{"compound": "MgAs2S6", "space_group": "C2/m, #12", "method": "MACE-MPA-0 (machine-learned potential)", "remark": "without LO-TO splitting", "ω_max(Γ) [1/cm]": 359}